Simulation summary

Compound  Space group  Method  Formation energy from the elements [eV per atom]
Li3TaO4  I-42m  HSE06  -2.53
trigonal H2 Mg2 O1  #164  r2SCAN+rVV10  -1.32